First-principles data

formula	functional	remark	result
reaction MoH(Cp)* → Mo(Cp)* + H* on Mo(110)	harmonic transition-state theory on r2SCAN+rVV10//rev-vdW-DF2	the same calculation in rev-vdW-DF2 missed its lab check on barriers	log10 k_fwd (s⁻¹) at 200 °C 9.7; log10 k_fwd (s⁻¹) at 300 °C 10.3; log10 k_fwd (s⁻¹) at 400 °C 10.7; common logarithm of the rate constant of the back reaction in s⁻¹ per site, at 300 °C and unit coverages 10.7
formation of cyclo[C(CHC)CHCHCHCHCH]* and H* from cyclo[C(CHCH)CHCHCHCHCH]* on the Ru(101̄1) facet	harmonic transition-state theory on optB88-vdW//rev-vdW-DF2	the same calculation in rev-vdW-DF2 missed its lab check on barriers	log10 k_fwd (s⁻¹) at 200 °C 9.1; log10 k_fwd (s⁻¹) at 300 °C 9.8; log10 k_fwd (s⁻¹) at 400 °C 10.3; common logarithm of the rate constant of the back reaction in s⁻¹ per site, at 300 °C and unit coverages 6.7
dissociation of adsorbed IrO₂ into adsorbed IrO and O on Ir(211)	harmonic transition-state theory on rev-vdW-DF2	this method missed its lab check on barriers	log10 k_fwd (s⁻¹) at 200 °C 9.4; log10 k_fwd (s⁻¹) at 300 °C 10.1; log10 k_fwd (s⁻¹) at 400 °C 10.6; common logarithm of the rate constant of the back reaction in s⁻¹ per site, at 300 °C and unit coverages 1.7
dissociation of adsorbed CCHCHCHCHO into adsorbed CCHCHCHCO and H on Ni(111)	harmonic transition-state theory on r2SCAN+rVV10//rev-vdW-DF2	the same calculation in rev-vdW-DF2 missed its lab check on barriers	log10 k_fwd (s⁻¹) at 200 °C 7.6; log10 k_fwd (s⁻¹) at 300 °C 8.7; log10 k_fwd (s⁻¹) at 400 °C 9.4; common logarithm of the rate constant of the back reaction in s⁻¹ per site, at 300 °C and unit coverages 5.8
CH₃N(CH₂)CH₂CHN(C)CH₃(ads) → CH₃N(C)CHCH₂N(CH₂)CH₂(ads) + H(ads) on CoAl(110) with mixed Al/Co termination	harmonic transition-state theory on RPBE//rev-vdW-DF2	-	log10 k_fwd (s⁻¹) at 200 °C 5.1; log10 k_fwd (s⁻¹) at 300 °C 6.5; log10 k_fwd (s⁻¹) at 400 °C 7.5; common logarithm of the rate constant of the back reaction in s⁻¹ per site, at 300 °C and unit coverages 5.3
the reaction CF3* → CF2* + F* on Cu(111)	harmonic transition-state theory on optB88-vdW//rev-vdW-DF2	the same calculation in rev-vdW-DF2 missed its lab check on barriers	log10 k_fwd (s⁻¹) at 200 °C 8.3; log10 k_fwd (s⁻¹) at 300 °C 9.1; log10 k_fwd (s⁻¹) at 400 °C 9.7; common logarithm of the rate constant of the back reaction in s⁻¹ per site, at 300 °C and unit coverages 10.6
H loss from CHOH* to give HCO* and H* on the Si-terminated (101̄1) facet of hexagonal-phase MoSi₂	harmonic transition-state theory on RPBE//rev-vdW-DF2	-	log10 k_fwd (s⁻¹) at 200 °C 3.0; log10 k_fwd (s⁻¹) at 300 °C 4.7; log10 k_fwd (s⁻¹) at 400 °C 5.8; common logarithm of the rate constant of the back reaction in s⁻¹ per site, at 300 °C and unit coverages 1.1
reaction of adsorbed cyclo[CCHCHCHCH] with adsorbed O to adsorbed cyclo[CCCHCHCH] and OH on Rh(211)	harmonic transition-state theory on r2SCAN+rVV10//rev-vdW-DF2	the same calculation in rev-vdW-DF2 missed its lab check on barriers; the slab's lower magnetic state isn't used	lg(kf/s⁻¹) at 200 °C, site-normalised, unit coverages -2.0; lg(kf/s⁻¹) at 300 °C, site-normalised, unit coverages 0.6; lg(kf/s⁻¹) at 400 °C, site-normalised, unit coverages 2.5; common logarithm of the rate constant of the back reaction in s⁻¹ per site, at 300 °C and unit coverages 1.7